Computed values

PBEsol predicts that a 2D sheet of ordered Ta0.75Nb0.25Se2 (remark: doubtful: the cell and its end members may not have kept one structure) has an alloy formation energy referenced to the corresponding TaSe2 and NbSe2 sheets of -1.409 meV per atom.